Calculated properties

IrCo4Ni [P3m1, trigonal] | PBEsol | lattice constant a: 2.554 Å | lattice constant c: 11.98 Å | density: 11.94 g/cm³ | mean distance to the nearest neighbour: 2.451 Å
In2Ga3P4As [Cm], at 6 GPa | r2SCAN | hole mass (harmonic mean over directions): 0.232 m_e
La2NiLiSi4 [Amm2, orthorhombic] | PBEsol+DMFT | largest lasting moment of a d shell in the paramagnet: 0.018 μB | largest instantaneous moment of a d shell: 0.981 μB | mass enhancement of the quasiparticles: 1.054
Co3Pd [P-6m2, hexagonal], FM ordering | HSE06 | density of states within about 0.2 eV of the Fermi level: 0.306 states/eV per atom | spin polarisation near the Fermi level: -38.11 % | largest spin moment on one atom: 1.945 μB
CuSi [F-43m] | PBEsol+D3(BJ) | formation energy: 0.75 eV per atom
Pt2Si3 [P6_3/mmc, hexagonal], -0.5% [11-20] uniaxial strain | r2SCAN | reflectance at 589 nm: 42.94 % | refractive index at 589 nm: 2.687 | extinction coefficient at 589 nm: 2.290 | refractive index at 193 nm: 2.003 | extinction coefficient at 193 nm: 1.871
CsRbNa2Cd2O4 [C2, monoclinic], ε_biax = -1.2% in the (001) plane | PBEsol | hole mass (harmonic mean over directions): 1.293 m_e | energy relative to the unstrained cell: 1.380 meV/atom | mean in-plane stress, positive in tension: -0.918 GPa
BiCrBr6 [C2] | HSE06 | mean electron effective mass: 1.59 electron masses